First-principles data

| Crystal | Space group | System | Method | Remark | Result |
|---|---|---|---|---|---|
| undercoordinated Si atom with three O neighbours near the interface in model 3 of SiO₂ on Si(001) | - | 3.6 Å into the amorphous SiO2 from interface 2, total charge 0, reaction: Si-H + HCl → Si-Cl + H2 | r2SCAN | one path at one site in one model; not checked against measurements | activation energy of the forward reaction 1.58 eV; reverse energy barrier 2.07 eV; reaction energy ΔE_r (E_FS − E_IS) -0.50 eV |
| amorphous In-Zn oxide (In:Zn = 1:3) | - | O atom (bonded to 3 In and 1 Zn; 2.92 Å from the defect) at interstitial H (charge +1; as a hydroxyl; nearest metals Zn at 2.3 Å, Zn at 2.5 Å, In at 2.8 Å, In at 2.8 Å and In at 3.0 Å) | r2SCAN | such values missed their lab check; a learned potential made the glass; includes a lasting rearrangement of the glass | ¹⁷O NMR quadrupolar coupling parameter C_Q -3.16 MHz; η_Q 0.68 |
| shorted capacitor of wurtzite Al0.67Sc0.33N (0001) on Pt(111) and under Nb-ended NbN(111) | - | 8 cation planes thick, ordered alloy with zigzag chains of the rarer cation, fcc Pt and rock-salt NbN strained to fit the film, abrupt single-domain model, polarized away from the top interface | LDA on r2SCAN+rVV10 geometries | the same calculation in HSE06 missed its lab check; the top electrode is strained by up to 5.0% | n-type SBH (polarization away from the interface) 0.98 eV; n-type Schottky barrier with polarisation pointing towards the interface 1.86 eV; hole barrier Φ_h at the interface with negative bound polarization charge 1.85 eV; Φ_p (P pointing toward the interface) 0.97 eV |
| (10-10) surface of AlN with one OH group bound to each outermost aluminum atom and one hydrogen atom to each outermost nitrogen atom | - | surface O atom (bonded to H and Al, and to Al of the adsorbate; donating an H bond to O; level with the adsorbate-free surface's top heavy atom) beside intact adsorbed AlMe3, at a coverage of 1.08/nm² | PBEsol ΔSCF on r2SCAN+rVV10 geometries | its lab check passed, but had no case like this; the surface is metastable, as it has a lower form | O 1s BE (vs. E_vac of the adsorbate-free surface, one-point calibration to experiment) 536.84 eV |
| gallium monophosphide (GaP) | F-43m | Ni on Ga's site at the P core of the perfect 60° dislocation, Burgers vector 1/2⟨110⟩, line along ⟨110⟩, glide plane (111), core structure: glide set, with a 5/7 ring and a single period, one defect per 15.4 Å of line | r2SCAN | not checked against measurements; includes the potential of a charged line, which depends on the cell | Fermi level above the bulk VBM at which the defect at the core changes between charge states +1 and -1 0.87 eV |
| Ga₂O₃ in the amorphous phase | - | 14 non-hydroxyl O atoms (those within 4 Å of the defect) at interstitial H (charge -1; as a hydroxyl; nearest metals Ga at 2.4 Å, Ga at 2.5 Å, Ga at 2.8 Å, Ga at 3.0 Å and Ga at 3.0 Å) | r2SCAN | not checked against measurements; a learned potential made the glass; metals trap two of the electrons; includes a lasting rearrangement of the glass; without the cell's charged background, about 0.2 eV higher per unit of positive charge | average defect-induced change in the initial-state O 1s binding energy of the same atoms -0.13 eV |
| W_Ga + H near the interface of amorphous Al₂O₃ on amorphous InGa₃Zn₂O₈ | - | a-InGa₃Zn₂O₈ side of interface 1, d = 6.4 Å | HSE06 | one site in one model; this method missed its lab check | isotropic 183W hyperfine splitting constant of the atom bearing the most spin density, in the +3 charge state -169.3 MHz |
| amorphous indium zinc oxide with an atomic In:Zn ratio of 5:1 | - | Zn atom (bonded to 4 O at 1.85 to 2.07 Å), defect-free, melt-quenched sample 4 | r2SCAN | such values missed their lab check; a learned potential made the glass | electric quadrupole interaction constant C_Q(⁶⁷Zn) -25.8 MHz; η_Q 0.87 |
| Sc-doped GaSb (F-43m, 5.5×10²⁰ cm⁻³, 3.12% of Ga sites substituted) | - | ordered doping with neutral centers, lattice parameters constrained to undoped r2SCAN+rVV10 values, excluding spin-orbit coupling | r2SCAN | not checked against measurements | impurity potential seen by electrons 0.14 eV from E_C at a crystal momentum transfer of 0.89 Å⁻¹ (rms matrix element × V_cell) 68 eV Å³ |
| reaction Si₂H₆* → 2 SiH₃* on Si-terminated tetragonal MoSi₂(112) precovered with 19.4 Mo per nm² | - | periodic surface cell of 1.24 square nanometres | harmonic transition-state theory on rev-vdW-DF2 | this method missed its lab check on clean surfaces' barriers; the surface itself rearranges; the layer rearranges into a lower form than its reference; the path may rise further; only an estimate, as no saddle converged; further bonds break past the saddle | log10 of the reactive uptake coefficient per gas-surface collision at T = 300 °C 0.0 |
| pre-reactive complex for gas-phase ligand exchange between Hf(CH₃)₃Cl and Al(CH₃)₃ to form Hf(CH₃)₄ and Al(CH₃)₂Cl | - | singlet spin state | ωB97X-D3(BJ) | - | length of the Hf–Cl bond that is cleaved in the reaction 2.37 Å; Mayer bond index of the Hf-Cl bond that the reaction cleaves 1.12; length of the Al–C bond that is cleaved in the reaction 2.05 Å; Mayer bond index of the Al-C bond that the reaction cleaves 0.73; Hf–C distance (bond formed in the reaction) 2.56 Å; Hf-C Mayer bond order (bond formed by the reaction) 0.41 |
| a-InGaZnO (In:Ga:Zn = 1:2:1) | - | In atom (bonded to 6 O at 2.04 to 2.37 Å), defect-free, melt-quenched sample 8 | HSE06 on r2SCAN geometries | such values missed their lab check, which had only other elements; a learned potential made the glass | ¹¹⁵In quadrupolar coupling constant C_Q -371 MHz |
| first intermediate in the aqueous cleavage of the Ge-Si bond of GeH3-SiH3 (a cluster model of SiGe) by F⁻ with NH4⁺ | - | 3 further explicit waters, etchant at 1 mol/L, its parts already together, direct path with no adduct; at this point: with the bond broken and a new group on the center | B3LYP-D4/C-PCM | - | Ge(central)–Si(leaving) bond length 3.536 Å; Ge–F bond distance (new bond) 1.855 Å; bond angle between the newly attached and departing groups 161 degrees |
| elemental silicon (Si) | - | I at a substitutional site (I_Si), net charge +2, 1 unpaired e⁻, 1E20 defects/cc, free-carrier scattering omitted | HSE06 (partly with r2SCAN force constants) + T-matrix and Boltzmann transport | the same calculation in r2SCAN missed its lab check on dopants that give free carriers; leaves out scattering by the defect's spin or reorientation; from a small supercell, whose images affect the defect strongly | relative reduction in κ_ph (300 K) 67 %; additional thermal resistivity at 300 K 12 m K/kW |
| alpha-aluminum(III) oxide | - | Pt in an interstitial position (Ptᵢ), charge -1, spin 1/2, about C1 symmetry, nucleus: O with 3 Al at 1.77 to 1.95 Å, 2.68 Å from the atom with the most spin | r2SCAN on HSE06 geometries | this charge is never the stable one; in a test radical the isotropic part was over 25% off the all-electron value | isotropic ¹⁷O hyperfine constant A_iso -33.7 MHz; ¹⁷O anisotropic HFCC A_aniso (A∥ = A_iso + 2A_aniso) -2.76 MHz |
| a-InGaZnO (In:Ga:Zn = 3:1:1) | - | In atom (bonded to 5 O and 1 H; to 5 O without the defect; 2.18 Å from the defect) at interstitial H (charge -1; as H on metal; nearest metals In at 1.8 Å, In at 2.2 Å, In at 2.8 Å, Ga at 3.6 Å and In at 3.6 Å) | r2SCAN | such values missed their lab check, which had only other elements; a learned potential made the glass; the structure isn't a minimum in HSE06; usually not the lowest form at this charge; includes a lasting rearrangement of the glass | ¹¹⁵In quadrupolar coupling constant C_Q -262 MHz; η_Q 0.34 |